Task: estimate the r2SCAN meta-GGA result for a substitutional Cr impurity at the Ga site in zinc-blende gallium(III) arsenide (F-43m) (neutral charge state, spin magnetic moment 3 μ_B) (remark: rough, as its electronic state depends on the k-points).
Answer: shortest Cr–As distance around Cr (×4) 2.45 Å and Cr–As bond-stretching stiffness for each of the 4 As atoms closest to Cr 6.4 eV/Å²